formula	system	theory	remark	result
bare TiSi2(001) in the C54 phase	reaction C4H9S* + H2O → BuSH + OH* at a full inhibitor layer of butanethiol (bound by BuSH → C4H9S* + H*; 5.1 per nm²), 1.57 nm² cell	RPBE//r2SCAN+rVV10	r2SCAN+rVV10 missed its lab check on layers' densities and losses; the slab has a lower form	energy change of reaction from isolated reactants to adsorbed products 0.48 eV; reaction energy including product desorption, relative to the separated reactants -0.56 eV; reaction energy between isolated reactants and isolated products, surface annealed -0.50 eV; energy required to desorb the gaseous product -1.04 eV
disordered RuO2 layer on Ru(0001), with 3.8 OH per nm² (a model of ruthenium's native oxide)	reaction C2H3O2* + H2O → AcOH + OH* at a full inhibitor layer of acetic acid (bound by AcOH + OH* → C2H3O2* + H2O; 3.8 per nm²), 1.57 nm² cell	optB88-vdW//r2SCAN+rVV10	r2SCAN+rVV10 missed its lab check on layers' densities and losses; a structure isn't fully relaxed; its electronic state is in doubt; one patch of a glass that a learned potential made; other bonds change too	energy change of reaction from isolated reactants to adsorbed products 0.00 eV; energy required to desorb the gaseous product 1.00 eV